compound	space group	functional	DOS near EF (about ±0.2 eV) [states/eV per atom]
Tl2WBr6	Fm-3m, no. 225	AM05	1.097